Relaxed structures from a DFT study of these cases:
- an O vacancy with added 2 F near the interface of SiO2 on Si0.75Ge0.25(001) strained to Si
- an O vacancy near the interface of SiO2 on Si0.75Ge0.25(001) strained to Si

They can include metastable forms and reference structures, such as a clean host or a free molecule. Learned potentials proposed many of the starting structures, and made any amorphous part.

A periodic cell (F2Ge20H6O68Si113, charge -2), relaxed in r2SCAN:
209
Lattice="10.8886 0 0 0 10.8886 0 0.5327 0.1803 30.2467" pbc="T T T"
O 2.82 8.216 0.128
O 8.335 2.729 0.226
Si 1.667 7.124 0.602
Si 1.312 1.302 0.724
Si 4.411 4.112 0.662
Si 3.935 9.327 0.657
Si 7.269 1.585 0.773
Si 7.473 7.401 0.787
Si 9.157 9.114 0.773
Si 9.442 3.79 0.854
Si 2.822 5.434 1.838
Si 2.847 0.062 1.981
Si 8.343 5.542 1.978
Si 0.111 8.225 1.976
Si 5.592 8.229 1.95
Si 5.709 2.787 2.063
Si 8.312 10.87 2.098
Si 0.059 2.621 2.175
Si 4.234 1.436 3.324
Si 1.522 4.087 3.304
Si 4.21 6.805 3.253
Si 1.491 9.578 3.347
Si 7.025 4.173 3.402
Si 9.717 6.834 3.383
Si 6.874 9.575 3.411
Si 9.623 1.306 3.526
Si 2.894 8.205 4.641
Si 2.905 2.799 4.69
Ge 5.545 5.472 4.731
Si 8.32 8.218 4.697
Ge 5.532 0.053 4.784
Si 8.335 2.792 4.776
Ge 0.166 5.435 4.751
Ge 0.146 10.853 4.839
Ge 1.557 1.441 6.134
Ge 1.562 6.873 6.122
Ge 6.965 6.87 6.128
Si 4.176 9.532 6.131
Ge 6.958 1.446 6.174
Si 4.213 4.11 6.158
Si 9.69 4.09 6.175
Si 9.63 9.506 6.182
Si 0.164 2.769 7.539
Si 5.576 2.797 7.545
Si 2.903 5.493 7.529
Si 8.33 5.463 7.499
Si 0.138 8.196 7.519
Si 5.568 8.231 7.504
Si 2.882 10.918 7.511
Si 8.327 10.92 7.531
Si 4.222 1.415 8.862
Si 9.682 1.413 8.888
Si 1.545 4.124 8.87
Si 6.992 4.119 8.888
Si 9.662 6.836 8.86
Si 4.23 6.888 8.898
Si 1.508 9.576 8.856
Si 6.948 9.562 8.866
Si 2.934 2.813 10.232
Ge 11.014 5.449 10.231
Si 8.324 8.213 10.209
Si 2.883 8.292 10.24
Ge 5.568 10.925 10.24
Si 8.369 2.787 10.263
Ge 5.61 5.488 10.257
Ge 11.028 10.908 10.281
Ge 6.981 1.418 11.646
Ge 1.573 1.459 11.634
Ge 1.506 6.894 11.592
Si 9.626 9.523 11.642
Si 4.279 4.125 11.673
Si 9.716 4.101 11.701
Ge 7.004 6.877 11.687
Si 4.195 9.635 11.689
Si 2.923 5.553 12.937
Si 10.96 8.175 13.004
Si 5.57 8.266 13.005
Si 8.298 10.868 13.014
Si 2.921 0.162 13.1
Si 5.66 2.813 13.065
Si 11.111 2.781 13.063
Si 8.377 5.469 13.075
Si 1.446 9.597 14.228
Si 9.685 1.353 14.299
Si 1.658 4.201 14.337
Si 4.244 6.891 14.335
Si 6.905 9.56 14.421
Si 4.286 1.58 14.512
Si 7.031 4.143 14.455
Si 9.662 6.836 14.495
Si 3.532 3.561 15.628
Si 2.823 8.341 15.577
Si 10.948 10.794 15.638
Si 8.476 2.728 15.752
Ge 5.383 5.32 15.756
Ge 11.161 5.445 15.791
Si 8.171 8.134 15.823
Ge 5.597 0.109 15.86
O 1.143 0.859 16.454
Si 10.266 3.63 17.044
Si 1.737 6.868 17.001
Si 7.334 1.187 17.118
Si 3.996 9.68 17.072
Si 9.364 9.699 17.072
Ge 6.72 6.981 17.431
F 3.147 6.255 17.494
O 8.343 10.877 17.586
Si 0.886 1.888 17.67
H 3.082 10.584 17.812
Si 3.269 3.449 17.954
O 2.379 2.122 18.313
H 9.777 4.049 18.376
O 0.983 7.303 18.376
O 6.855 1.911 18.506
O 4.802 3.529 18.486
O 9.867 8.977 18.467
Si 5.298 8.51 18.591
O 10.883 1.105 18.789
F 2.45 4.487 18.859
O 7.354 4.423 19.131
O 9.466 6.385 19.127
Si 10.497 7.647 19.146
Si 6.243 3.239 19.173
Si 7.872 5.982 19.334
O 5.904 9.762 19.521
O 4.627 7.506 19.733
Si 10.789 1.132 20.391
O 5.88 2.952 20.716
O 10.907 8.031 20.671
O 9.222 1.103 20.834
O 0.639 2.463 20.917
O 7.709 6.234 20.965
Si 5.577 10.296 21.015
O 0.596 10.667 20.969
O 4.593 0.687 21.107
O 3.249 2.896 21.287
Si 4.468 7.578 21.339
Si 4.694 2.241 21.548
Si 10.849 9.331 21.627
O 1.512 4.836 21.705
O 2.95 7.153 21.712
O 6.956 10.764 21.703
Si 1.744 3.219 21.812
O 4.836 9.089 21.818
Si 8.512 0.153 21.942
O 9.285 9.62 21.96
O 5.448 6.568 22.133
Si 6.952 6.042 22.384
Si 2.267 5.969 22.574
O 6.939 4.491 22.882
O 0.763 9.056 22.997
O 5.162 2.455 23.089
O 1.51 2.669 23.316
O 8.694 0.892 23.359
O 3.444 5.184 23.362
O 7.601 6.916 23.597
O 1.292 6.597 23.699
Si 6.17 3.459 23.874
H 1.945 3.107 24.055
Si 0.605 7.975 24.184
O 9.942 7.684 24.428
O 7.192 2.55 24.732
Si 8.058 1.186 24.801
O 5.316 4.345 24.927
Si 3.892 5.093 24.9
Si 8.507 7.179 24.914
O 7.133 10.797 25.214
O 1.256 8.536 25.535
O 2.722 4.186 25.566
O 4.018 6.561 25.551
O 8.68 5.788 25.742
O 9.297 1.421 25.81
O 7.908 8.34 25.886
O 5.396 8.822 25.983
H 2.766 10.514 25.978
Si 6.847 9.532 26.194
O 0.741 2.692 26.426
Si 2.079 9.397 26.635
Si 4.498 7.643 26.662
Si 10.138 2.241 26.918
Si 2.023 3.565 26.884
O 9.332 3.616 27.232
Si 8.955 5.198 27.23
O 3.187 8.373 27.272
O 3.118 2.618 27.597
O 5.295 4.149 27.661
O 1.065 9.99 27.743
O 6.918 10.149 27.693
O 1.63 4.796 27.839
O 5.361 6.822 27.766
O 10.188 6.041 27.892
O 5.38 1.444 27.966
O 7.592 5.392 28.066
O 10.342 1.213 28.152
Si 4.577 2.816 28.27
Si 6.009 5.448 28.348
Si 6.158 0.239 28.748
Si 0.572 5.563 28.797
Si 11.037 10.785 28.822
O 9.941 9.762 29.431
O 1.373 6.772 29.505
H 7.708 7.337 29.6
O 5.092 10.223 29.555
O 7.231 0.963 29.703
O 10.893 4.493 29.848
O 4.443 3.115 29.852
O 5.76 5.371 29.946
H 2.346 2.448 29.989
O 1.03 0.356 30.084

A periodic cell (F2Ge20H6O68Si113, charge -1, net moment 1 μB), relaxed in r2SCAN:
209
Lattice="10.8886 0 0 0 10.8886 0 0.5327 0.1803 30.2467" pbc="T T T"
O 2.818 8.213 0.141
O 8.331 2.727 0.236
Si 4.41 4.112 0.648
Si 1.66 7.117 0.589
Si 3.935 9.329 0.644
Si 1.299 1.293 0.708
Si 7.263 1.577 0.761
Si 9.442 3.794 0.84
Si 7.465 7.396 0.771
Si 9.155 9.113 0.763
Si 2.821 5.432 1.834
Si 5.592 8.226 1.945
Si 2.843 0.063 1.974
Si 8.337 5.543 1.972
Si 0.112 8.221 1.969
Si 5.704 2.783 2.055
Si 8.31 10.87 2.094
Si 0.06 2.625 2.167
Si 4.234 1.43 3.322
Si 1.518 4.093 3.305
Si 4.212 6.799 3.25
Si 1.486 9.58 3.34
Si 7.018 4.172 3.396
Si 9.717 6.83 3.377
Si 6.869 9.576 3.406
Si 9.629 1.305 3.517
Si 2.893 8.207 4.642
Si 2.905 2.801 4.694
Ge 5.549 5.474 4.729
Si 8.32 8.219 4.701
Ge 5.534 0.056 4.784
Si 8.337 2.791 4.774
Ge 0.167 5.44 4.753
Ge 0.149 10.855 4.836
Ge 1.555 1.441 6.132
Ge 1.561 6.877 6.121
Ge 6.963 6.87 6.126
Si 4.178 9.537 6.13
Ge 6.959 1.448 6.171
Si 4.216 4.115 6.155
Si 9.692 4.094 6.173
Si 9.634 9.512 6.182
Si 0.17 2.772 7.541
Si 5.583 2.802 7.546
Si 2.905 5.502 7.53
Si 8.332 5.471 7.502
Si 0.143 8.201 7.524
Si 5.573 8.235 7.507
Si 2.883 10.927 7.513
Si 8.329 10.927 7.535
Si 4.226 1.423 8.866
Si 9.688 1.417 8.893
Si 1.55 4.131 8.873
Si 6.996 4.126 8.893
Si 9.667 6.84 8.864
Si 4.236 6.893 8.903
Si 1.51 9.584 8.862
Si 6.95 9.569 8.87
Si 2.937 2.819 10.239
Ge 11.021 5.456 10.238
Si 8.328 8.219 10.214
Si 2.889 8.3 10.247
Ge 5.574 10.936 10.247
Si 8.376 2.794 10.271
Ge 5.618 5.497 10.264
Ge 11.035 10.917 10.29
Ge 6.987 1.426 11.65
Ge 1.578 1.467 11.64
Ge 1.509 6.903 11.595
Si 9.63 9.531 11.646
Si 4.283 4.134 11.675
Si 9.722 4.11 11.71
Ge 7.01 6.885 11.693
Si 4.202 9.644 11.695
Si 2.925 5.566 12.939
Si 10.966 8.18 13.01
Si 5.579 8.277 13.008
Si 8.301 10.878 13.021
Si 2.924 0.175 13.108
Si 0.233 2.788 13.075
Si 5.671 2.818 13.069
Si 8.383 5.479 13.081
Si 1.449 9.606 14.233
Si 9.689 1.361 14.308
Si 1.671 4.213 14.345
Si 4.242 6.913 14.337
Si 6.909 9.567 14.428
Si 4.296 1.594 14.521
Si 7.047 4.145 14.464
Si 9.669 6.84 14.503
Si 2.821 8.35 15.585
Si 10.95 10.799 15.646
Si 3.54 3.573 15.653
Ge 5.397 5.344 15.749
Si 8.482 2.731 15.769
Ge 0.277 5.449 15.801
Si 8.168 8.129 15.829
Ge 5.601 0.114 15.868
O 1.147 0.869 16.452
Si 1.739 6.872 17.01
Si 7.336 1.186 17.128
Si 10.274 3.635 17.058
Si 3.995 9.689 17.076
Si 9.366 9.697 17.082
Ge 6.711 6.972 17.434
F 3.153 6.256 17.487
O 8.345 10.875 17.589
Si 0.891 1.888 17.68
H 3.08 10.597 17.81
Si 3.273 3.454 17.974
O 2.384 2.125 18.318
H 9.787 4.058 18.388
O 0.984 7.301 18.384
O 6.847 1.901 18.513
O 4.81 3.539 18.488
O 9.869 8.973 18.472
Si 5.282 8.506 18.597
O 10.887 1.096 18.788
F 2.45 4.496 18.867
O 7.365 4.41 19.122
O 9.459 6.386 19.118
Si 6.245 3.234 19.183
Si 10.497 7.644 19.155
Si 7.874 5.966 19.334
O 5.907 9.75 19.517
O 4.614 7.499 19.729
Si 10.791 1.122 20.393
O 5.881 2.954 20.722
O 10.901 8.022 20.68
O 9.223 1.092 20.828
O 0.642 2.454 20.911
O 7.698 6.228 20.955
Si 5.577 10.29 21.012
O 0.598 10.656 20.966
O 4.598 0.686 21.096
O 3.25 2.893 21.28
Si 4.458 7.573 21.339
Si 4.693 2.237 21.55
Si 10.85 9.325 21.635
O 1.508 4.827 21.705
O 2.941 7.147 21.71
O 6.958 10.752 21.698
Si 1.745 3.21 21.811
O 4.828 9.086 21.809
Si 8.512 0.148 21.941
O 9.287 9.617 21.968
O 5.443 6.566 22.127
Si 6.946 6.038 22.381
Si 2.262 5.962 22.574
O 6.934 4.488 22.879
O 0.767 9.05 23.002
O 5.159 2.45 23.091
O 1.515 2.653 23.313
O 8.689 0.896 23.353
O 3.444 5.181 23.358
O 7.602 6.914 23.587
O 1.29 6.588 23.701
Si 6.167 3.457 23.874
H 1.952 3.089 24.052
Si 0.604 7.967 24.187
O 9.941 7.678 24.431
O 7.189 2.55 24.734
Si 8.053 1.184 24.796
O 5.315 4.344 24.927
Si 3.89 5.089 24.896
Si 8.504 7.175 24.907
O 7.127 10.794 25.205
O 1.255 8.527 25.541
O 2.722 4.177 25.56
O 4.009 6.555 25.554
O 8.669 5.782 25.736
O 9.291 1.413 25.811
O 7.901 8.334 25.88
O 5.389 8.82 25.977
H 2.758 10.514 25.982
Si 6.842 9.527 26.18
O 0.736 2.685 26.423
Si 2.077 9.391 26.635
Si 4.493 7.641 26.658
Si 10.133 2.235 26.912
Si 2.019 3.558 26.875
O 9.329 3.612 27.232
Si 8.949 5.193 27.221
O 3.187 8.373 27.277
O 3.112 2.614 27.597
O 5.289 4.148 27.661
O 6.915 10.144 27.684
O 1.629 4.792 27.83
O 5.36 6.824 27.765
O 1.063 9.982 27.75
O 10.181 6.039 27.885
O 5.379 1.445 27.964
O 7.591 5.388 28.068
O 10.338 1.21 28.153
Si 4.571 2.815 28.263
Si 6.007 5.449 28.339
Si 6.157 0.236 28.733
Si 0.569 5.56 28.779
Si 11.027 10.778 28.814
O 9.926 9.755 29.424
O 1.367 6.77 29.497
O 5.091 10.222 29.547
H 7.714 7.341 29.582
O 7.23 0.952 29.697
O 4.434 3.112 29.85
O 10.894 4.494 29.84
O 5.759 5.373 29.941
H 2.336 2.426 29.963
O 1.003 0.339 30.097

A periodic cell (F2Ge20H6O68Si113), relaxed in r2SCAN:
209
Lattice="10.8886 0 0 0 10.8886 0 0.5327 0.1803 30.2467" pbc="T T T"
O 8.334 2.709 0.246
O 2.821 8.198 0.156
Si 4.409 4.11 0.632
Si 1.666 7.099 0.596
Si 3.939 9.322 0.634
Si 1.289 1.281 0.709
Si 9.149 9.105 0.744
Si 7.256 1.565 0.761
Si 9.449 3.78 0.832
Si 7.457 7.381 0.756
Si 2.822 5.414 1.845
Si 5.587 8.207 1.943
Si 2.831 0.043 1.973
Si 8.325 5.526 1.96
Si 0.102 8.202 1.963
Si 5.687 2.768 2.051
Si 8.298 10.851 2.094
Si 0.053 2.609 2.176
Si 4.22 1.407 3.326
Si 1.507 4.074 3.318
Si 4.209 6.778 3.259
Si 1.473 9.557 3.341
Si 7.003 4.154 3.392
Si 9.702 6.808 3.371
Si 6.857 9.554 3.409
Si 9.618 1.281 3.519
Si 2.882 2.764 4.712
Ge 5.539 5.45 4.743
Si 2.873 8.178 4.651
Si 8.302 8.189 4.709
Si 8.314 2.761 4.777
Ge 0.142 5.415 4.756
Ge 0.13 10.824 4.84
Ge 5.513 10.915 4.79
Ge 1.533 6.844 6.124
Ge 6.948 6.844 6.146
Si 4.156 9.507 6.14
Ge 1.524 1.4 6.151
Ge 6.934 1.417 6.176
Si 4.196 4.083 6.158
Si 9.664 4.066 6.178
Si 9.615 9.48 6.189
Si 8.306 5.434 7.525
Si 2.866 5.457 7.53
Si 5.545 8.2 7.525
Si 11.007 8.161 7.537
Si 2.85 10.881 7.536
Si 8.298 10.89 7.539
Si 11.017 2.732 7.555
Si 5.554 2.763 7.556
Si 4.19 1.388 8.881
Si 9.639 1.374 8.912
Si 1.515 4.082 8.886
Si 6.955 4.089 8.911
Si 4.197 6.838 8.9
Si 9.65 6.798 8.887
Si 1.481 9.526 8.895
Si 6.919 9.544 8.888
Si 8.289 8.173 10.221
Si 8.305 2.738 10.301
Si 2.885 2.761 10.268
Ge 5.556 5.447 10.282
Ge 11.003 5.405 10.271
Si 2.858 8.21 10.279
Ge 5.539 10.916 10.276
Ge 10.999 10.879 10.3
Si 9.588 9.494 11.639
Ge 1.539 1.404 11.68
Ge 6.892 1.42 11.729
Si 4.221 4.076 11.707
Si 9.668 4.053 11.707
Ge 1.516 6.797 11.666
Ge 6.944 6.846 11.684
Si 4.183 9.572 11.689
Si 8.28 5.402 13.037
Si 10.933 8.119 12.978
Si 5.558 8.249 13.039
Si 8.231 10.831 13.016
Si 11.063 2.737 13.088
Si 2.915 5.45 13.076
Si 2.894 10.951 13.11
Si 5.528 2.788 13.19
Si 1.434 9.491 14.231
Si 9.609 1.309 14.282
Si 9.571 6.791 14.379
Si 4.243 6.9 14.408
Si 1.592 4.091 14.455
Si 6.962 4.147 14.526
Si 6.882 9.549 14.48
Si 4.182 1.437 14.617
Si 10.935 10.751 15.557
Si 8.345 2.643 15.742
Ge 10.963 5.433 15.704
Si 2.792 8.267 15.653
Si 8.27 8.151 15.776
Ge 5.726 5.747 15.886
Ge 5.603 10.958 15.988
Si 3.046 3 16.05
O 1.084 0.876 16.326
Si 1.565 6.757 16.925
Si 10.075 3.634 16.951
Si 9.504 9.634 17.021
Si 3.979 9.612 17.13
Si 4.601 4.267 17.24
F 2.684 5.653 17.247
Si 7.419 1.094 17.262
Si 0.781 2.006 17.45
O 2.28 2.64 17.508
Ge 6.98 7.122 17.522
O 8.443 10.753 17.532
O 5.844 3.29 17.687
H 3.065 10.51 17.892
H 9.723 4.049 18.317
O 1.106 7.231 18.403
O 10.019 8.93 18.409
Si 5.385 8.529 18.614
F 4.208 4.755 18.719
O 11.127 1.223 18.757
O 7.365 1.734 18.783
Si 6.68 3.172 19.075
O 9.639 6.403 19.247
Si 10.659 7.667 19.193
O 7.728 4.398 19.27
Si 8.067 5.986 19.417
O 6.003 9.819 19.449
O 4.768 7.528 19.764
Si 10.909 1.255 20.356
O 5.766 3.134 20.385
O 11.108 8.146 20.666
O 9.34 1.201 20.781
O 4.677 0.796 20.909
O 0.67 2.632 20.859
Si 5.665 10.41 20.927
O 7.743 6.375 20.971
O 0.713 10.798 20.96
O 3.25 2.97 21.184
Si 4.72 2.359 21.337
Si 4.564 7.685 21.367
O 1.595 4.988 21.601
Si 10.958 9.455 21.605
O 7.042 10.896 21.599
O 3.038 7.293 21.72
Si 1.788 3.368 21.753
O 4.927 9.222 21.758
O 9.365 9.691 21.82
Si 8.604 0.232 21.858
O 5.519 6.701 22.215
Si 7.016 6.138 22.406
Si 2.324 6.091 22.533
O 7.004 4.568 22.826
O 5.266 2.545 22.852
O 0.789 9.194 23.019
O 8.776 0.889 23.315
O 1.531 2.839 23.256
O 3.461 5.257 23.328
O 1.325 6.706 23.638
O 7.703 6.975 23.61
Si 6.215 3.494 23.759
H 1.974 3.25 24.006
Si 0.662 8.076 24.177
O 10.014 7.769 24.484
O 7.207 2.547 24.609
Si 8.086 1.194 24.732
O 5.327 4.318 24.836
Si 3.923 5.106 24.858
Si 8.584 7.231 24.942
O 7.163 10.807 25.165
O 2.747 4.203 25.526
O 1.364 8.611 25.511
O 4.071 6.551 25.553
O 8.736 5.824 25.75
O 9.293 1.449 25.776
O 7.954 8.371 25.915
O 5.432 8.825 25.951
H 2.839 10.588 26.089
Si 6.873 9.555 26.161
O 0.755 2.692 26.377
Si 4.542 7.65 26.648
Si 2.147 9.43 26.663
Si 2.032 3.572 26.831
Si 10.155 2.245 26.878
O 9.368 3.625 27.227
Si 8.977 5.203 27.227
O 3.242 8.381 27.282
O 3.116 2.628 27.566
O 5.293 4.162 27.641
O 6.918 10.179 27.663
O 1.625 4.793 27.8
O 5.403 6.84 27.766
O 1.094 9.959 27.777
O 10.185 6.048 27.931
O 5.373 1.456 27.964
O 10.362 1.202 28.108
O 7.607 5.371 28.059
Si 4.569 2.83 28.241
Si 6.024 5.451 28.329
Si 6.151 0.244 28.722
Si 0.586 5.542 28.782
Si 11.03 10.775 28.8
O 9.918 9.759 29.413
O 1.392 6.742 29.505
O 5.095 10.216 29.542
H 7.702 7.333 29.567
O 7.222 0.948 29.699
O 4.42 3.127 29.829
O 10.925 4.465 29.847
O 5.77 5.367 29.935
H 2.345 2.412 29.972
O 0.975 0.343 30.104

A periodic cell (F2Ge20H6O68Si113), relaxed in r2SCAN:
209
Lattice="10.8886 0 0 0 10.8886 0 0.5327 0.1803 30.2467" pbc="T T T"
O 2.822 8.199 0.15
O 8.336 2.713 0.244
Si 4.409 4.119 0.637
Si 1.664 7.105 0.592
Si 3.942 9.322 0.627
Si 1.289 1.282 0.706
Si 9.149 9.105 0.74
Si 7.257 1.571 0.759
Si 9.452 3.782 0.832
Si 7.46 7.38 0.75
Si 2.819 5.419 1.842
Si 5.59 8.205 1.934
Si 2.835 0.044 1.964
Si 5.691 2.774 2.049
Si 8.33 5.528 1.957
Si 0.103 8.207 1.96
Si 8.299 10.852 2.087
Si 0.058 2.612 2.172
Si 4.224 1.406 3.317
Si 1.51 4.074 3.313
Si 4.214 6.778 3.251
Si 1.479 9.557 3.334
Si 7.011 4.155 3.387
Si 9.708 6.808 3.366
Si 6.86 9.553 3.399
Si 9.624 1.279 3.51
Si 2.88 8.175 4.642
Si 2.886 2.762 4.701
Ge 5.546 5.449 4.732
Si 8.306 8.189 4.7
Si 8.322 2.759 4.767
Ge 0.148 5.414 4.751
Ge 0.135 10.823 4.832
Ge 5.517 10.913 4.779
Ge 1.53 1.398 6.141
Si 4.205 4.078 6.142
Ge 1.546 6.838 6.116
Ge 6.955 6.842 6.135
Si 4.163 9.502 6.129
Ge 6.941 1.413 6.16
Si 9.671 4.061 6.168
Si 9.62 9.478 6.178
Si 0.136 2.728 7.546
Si 5.56 2.756 7.537
Si 2.884 5.449 7.518
Si 8.312 5.429 7.511
Si 5.553 8.196 7.515
Si 11.015 8.156 7.519
Si 2.855 10.874 7.521
Si 8.303 10.89 7.527
Si 4.201 1.377 8.86
Si 9.644 1.371 8.902
Si 1.534 4.072 8.87
Si 6.958 4.082 8.889
Si 4.212 6.83 8.893
Si 9.663 6.791 8.867
Si 1.486 9.517 8.877
Si 6.928 9.541 8.875
Si 2.896 2.74 10.249
Ge 11.029 5.406 10.246
Si 8.306 8.169 10.197
Si 8.305 2.741 10.282
Ge 5.576 5.437 10.274
Si 2.86 8.199 10.259
Ge 5.54 10.907 10.262
Ge 11 10.864 10.282
Si 9.6 9.476 11.632
Ge 1.549 1.373 11.656
Ge 6.895 1.415 11.704
Si 4.229 4.06 11.681
Si 9.686 4.061 11.667
Ge 1.52 6.799 11.664
Ge 6.981 6.839 11.664
Si 4.18 9.555 11.668
Si 11.051 2.712 13.029
Si 8.371 5.45 13.024
Si 10.945 8.117 13
Si 5.564 8.222 12.995
Si 8.229 10.814 12.984
Si 2.917 5.429 13.051
Si 2.873 10.902 13.104
Si 5.536 2.783 13.163
Si 9.638 1.268 14.235
Si 1.436 9.446 14.301
Si 1.534 4.087 14.392
Si 7.047 4.16 14.424
Si 4.264 6.87 14.372
Si 6.881 9.514 14.431
Si 9.632 6.817 14.47
Si 4.152 1.402 14.559
Si 10.917 10.748 15.597
Si 8.397 2.634 15.654
Si 2.82 8.172 15.682
Ge 11.045 5.418 15.789
Ge 5.82 5.773 15.804
Si 8.27 8.211 15.815
Si 2.926 2.972 15.946
Ge 5.591 10.905 15.903
O 1.057 0.918 16.32
F 5.729 2.837 16.402
Si 4.73 4.063 16.869
Si 10.04 3.629 16.962
Si 1.704 6.662 17.071
Si 3.971 9.605 17.094
Si 9.418 9.757 17.103
Si 7.319 1.178 17.166
Si 0.758 2.029 17.466
O 2.242 2.704 17.462
Ge 6.941 7.167 17.53
O 8.388 10.913 17.645
F 2.852 5.688 17.664
H 3.03 10.532 17.787
H 9.576 4.029 18.299
O 1.05 7.31 18.403
O 6.912 1.993 18.537
O 5.083 4.011 18.461
O 9.931 8.998 18.467
Si 5.332 8.56 18.63
O 11.174 1.214 18.779
Si 6.389 3.375 19.204
O 9.594 6.434 19.232
Si 10.598 7.715 19.2
O 7.6 4.461 19.262
Si 8.018 6.03 19.432
O 5.915 9.857 19.476
O 4.736 7.533 19.772
Si 10.915 1.251 20.371
O 9.329 1.196 20.745
O 5.889 3.065 20.69
O 11.044 8.162 20.687
O 0.681 2.62 20.891
O 7.749 6.373 21.011
Si 5.636 10.405 20.982
O 0.706 10.798 20.994
O 4.636 0.78 21.074
O 3.273 2.983 21.259
Si 4.552 7.665 21.382
Si 4.717 2.336 21.521
O 1.591 4.978 21.629
Si 10.941 9.463 21.645
O 7.04 10.889 21.589
O 3.023 7.283 21.738
Si 1.789 3.359 21.795
O 4.942 9.185 21.804
Si 8.591 0.272 21.865
O 9.363 9.738 21.907
O 5.497 6.65 22.201
Si 7.002 6.121 22.434
Si 2.318 6.082 22.561
O 6.992 4.558 22.886
O 0.801 9.178 23.04
O 5.19 2.538 23.06
O 8.721 1.004 23.291
O 1.517 2.835 23.297
O 3.462 5.257 23.356
O 7.659 6.986 23.635
O 1.32 6.691 23.668
Si 6.203 3.521 23.864
H 1.978 3.235 24.042
Si 0.651 8.062 24.197
O 9.995 7.758 24.465
Si 8.082 1.227 24.749
O 7.203 2.586 24.722
O 5.347 4.409 24.914
Si 3.913 5.14 24.893
Si 8.568 7.234 24.949
O 7.181 10.813 25.151
O 2.752 4.209 25.548
O 1.33 8.586 25.547
O 4.018 6.598 25.567
O 9.317 1.44 25.771
O 8.725 5.827 25.754
O 7.96 8.382 25.926
O 5.438 8.84 25.95
H 2.795 10.594 26.039
Si 6.88 9.57 26.157
O 0.753 2.703 26.391
Si 4.534 7.682 26.657
Si 2.129 9.445 26.661
Si 2.03 3.58 26.848
Si 10.153 2.25 26.884
O 9.353 3.625 27.224
Si 8.965 5.203 27.229
O 3.249 8.433 27.296
O 3.107 2.631 27.584
O 5.277 4.171 27.656
O 6.924 10.201 27.654
O 1.625 4.807 27.808
O 5.393 6.851 27.762
O 1.092 9.988 27.78
O 10.175 6.048 27.933
O 5.367 1.465 27.969
O 10.351 1.215 28.122
O 7.594 5.375 28.061
Si 4.561 2.835 28.254
Si 6.012 5.463 28.331
Si 6.152 0.253 28.72
Si 0.579 5.551 28.784
Si 11.02 10.786 28.806
O 9.912 9.759 29.407
O 1.381 6.756 29.504
O 5.102 10.214 29.535
H 7.71 7.331 29.561
O 7.222 0.956 29.698
O 4.418 3.128 29.843
O 10.926 4.47 29.847
O 5.76 5.381 29.938
H 2.34 2.403 29.958
O 0.957 0.345 30.118
